Calculated properties

Calculations on CoTi7C16O48 in P-1, triclinic with HSEsol (remark: the magnetic order is undecided) yield a max. atomic moment of 3.21 Bohr magnetons and a saturation magnetic polarisation J_s of 0.07 T.
Calculations on Al4Gd4O11 in Pm, monoclinic with r2SCAN yield a max. atomic moment of 6.88 Bohr magnetons, a saturation magnetic polarisation J_s of 0.00 T and a FM stabilisation energy against the most favourable competing order of -3 meV per magnetic atom.
With r2SCAN+U, we obtain for W3V5O20 in P1, triclinic (remark: the magnetic order is undecided) a max. atomic moment of 0.69 Bohr magnetons, a saturation magnetic polarisation J_s of 0.10 T and a FM stabilisation energy against the most favourable competing order of 0.0 meV per magnetic atom.
Calculations on Hf4FeSn2 in I4/mcm with r2SCAN yield a max. atomic moment of 1.77 Bohr magnetons, a saturation magnetic polarisation J_s of 0.00 T, a magnitude of the spin polarisation P at the Fermi energy of 17 % and a FM stabilisation energy against the most favourable competing order of 17 meV per magnetic atom.